First-principles data

Task: estimate the DFT (PBEsol) result for the Sc4AsS3 (100) surface in I4/mmm (thickness t = 5.2 Å).
Answer: specific surface energy 0.62 J/m2

Task: estimate the r2SCAN+D3(BJ) result for a 2D sheet of ordered Sn0.5Ge0.5Se2 in P2/m (thickness 1 layer).
Answer: computed minimum direct band gap 0.692 eV